Calculated properties

With r²SCAN+rVV10, we obtain for the point defect Sr_Ga in Ga1 Sb1 a distance from the Sr atom to its nearest neighbour, Sb (charge +1) of 3.08 Å, a displacement of the Sr atom from the lattice site (charge +1) of 1.42 Å, a distance from the Sr atom to its nearest neighbour, Sb (charge 0) of 3.07 Å, a displacement of the Sr atom from the lattice site (charge 0) of 1.39 Å, a distance from the Sr atom to its nearest neighbour, Sb (charge -1) of 2.98 Å and a displacement of the Sr atom from the lattice site (charge -1) of 2.07 Å.